First-principles data

gaseous WH6 (name: tungsten hexahydride) was studied in ωB97M-V//ωB97X-D3(BJ), where its contribution of tungsten 5d atomic orbitals to the molecular orbital that loses an electron on vertical ionization equals 66 %, its contribution of hydrogen 1s atomic orbitals to the molecular orbital that loses an electron on vertical ionization equals 33 % and its RMS radius of the orbital vacated by vertical ionization equals 1.4 angstrom.